Calculated properties

crystal  system  functional  remark  gain in potential energy (at 194.8 fs) [eV]  gain in potential energy (at 320.8 fs) [eV]
Cl:Si0.5Ge0.5(100)-2×1 with one terminal Cl on each of the two atoms of every dimer  one impact of a neutral 15 eV Ar atom, incident along the normal, on a line that passes 0.53 Å from Cl 2.0 Å above the top and 1.22 Å from Ge at the top, slab at 0 K, depths below the host's highest atom, negative above it  r2SCAN molecular dynamics  one trajectory, not a mean  8.06  6.69